DFT results

With r2SCAN+rVV10, we obtain for (Lu, Nb) co-doped monoclinic ZrO2 (P21/c) with 12.5% Lu and 12.5% Nb on the cation sites (stress-free, Zr24Lu4Nb4O64 SQS supercell, one configuration) an average Bader charge per Lu atom of 2.21 e, an average Bader charge per Zr atom of 2.68 e, an average Bader charge per Nb atom of 2.87 e and an average Bader charge per O atom of -1.32 e. With r2SCAN+rVV10, we obtain for Lu-doped antipolar orthorhombic Pbca Hf0.5Zr0.5O2 with 18.8% Lu on the cation sites and 4.69% charge-compensating O vacancies on the O sites (stress-free, Hf13Zr13Lu6O61 SQS supercell, one configuration) (remark: a more distorted form of the stress-free antipolar phase is lower) an average Bader charge per Lu atom of 2.22 e, an average Bader charge per Hf atom of 2.72 e, an average Bader charge per Zr atom of 2.68 e and an average Bader charge per O atom of -1.37 e. With r2SCAN+rVV10, we obtain for monoclinic (P21/c) ZrO2 with Lu on 6.25% of the cation sites and Ta on 6.25% of the cation sites (stress-free, one quasi-random Zr28Lu2Ta2O64 cell) an average Bader charge per Lu atom of 2.21 e, an average Bader charge per Zr atom of 2.68 e, an average Bader charge per Ta atom of 3.04 e and an average Bader charge per O atom of -1.34 e. With r2SCAN+rVV10, we obtain for monoclinic (P21/c) ZrO2 with Lu on 12.5% of the cation sites and compensating vacancies on 3.12% of the O sites (stress-free, one quasi-random Zr28Lu4O62 cell) an average Bader charge per Lu atom of 2.21 e, an average Bader charge per Zr atom of 2.67 e and an average Bader charge per O atom of -1.35 e. With r2SCAN+rVV10, we obtain for tetragonal (P42/nmc) HfO2 with Lu on 3.12% of the cation sites and Nb on 3.12% of the cation sites (stress-free, one quasi-random Hf30LuNbO64 cell) an average Bader charge per Lu atom of 2.23 e, an average Bader charge per Hf atom of 2.74 e, an average Bader charge per Nb atom of 2.84 e and an average Bader charge per O atom of -1.36 e.